compound, space group, case, functional, remark, γ_surf [J m-2]
(001)-oriented Sr2SiF8 surface, "C2/m, #12", film thickness 13.1 Å, WC, doubtful: it includes the strain energy of another functional's geometry, 0.62